DFT results

r2SCAN+rVV10 run on GdBi3 in P63/mmc finished: mean atomic volume = 30 Å^3/atom
DFT (r2SCAN) run on ZrTiZnN in Cmcm finished: mean atomic volume = 14 Å^3/atom
r2SCAN+rVV10 run on CdAu2SnSeS3 in Cm finished: mean atomic volume = 24 Å^3/atom
r2SCAN+rVV10 run on La₄Bi₂O in I4mm, spin-restricted finished: mean atomic volume = 30 Å^3/atom
DFT (r2SCAN) run on ReNi in Pm3̄m finished: mean atomic volume = 13 Å^3/atom
DFT (r2SCAN) run on V2ReC in Cmcm finished: mean atomic volume = 12 Å^3/atom
DFT (r2SCAN) run on Ba2Ir2Sn in C2/c finished: mean atomic volume = 27 Å^3/atom
r2SCAN+rVV10 run on Na2AuAs in Cmcm finished: mean atomic volume = 22 Å^3/atom